Calculated properties

formula	system	functional	result
H/Si(110) surface, H-covered everywhere but the reaction site	reaction SiHCl3(g) → SiCl3* + H* (dissociative adsorption) at two top atoms that surface each other across a trough (bare Si and bare Si), A = 1.25 nm² per surface cell	r2SCAN+rVV10	zero-point energy correction to the activation energy from the adsorbed state -0.08 eV; zero-point energy correction to the transition-state energy relative to the separated reactants -0.08 eV; zero-point correction to E_ads before reaction 0.00 eV; ZPE contribution to the overall reaction energy, from the separated reactants to the product 0.02 eV
α-cristobalite SiO2(101) with 4.9 single silanols per nm²	reaction O-SiH(NMe2)2* → O-SiH2(NMe2)* + MeN=CH2 (β-hydride elimination; following O-H* + SiH(NMe2)3 → O-SiH(NMe2)2* + HNMe2; the grafted Si is bonded to one O of the surface), 1.63 nm² cell	r2SCAN+rVV10	ZPVE correction to the activation barrier -0.13 eV; zero-point correction to ΔE_rxn, to the separated products -0.18 eV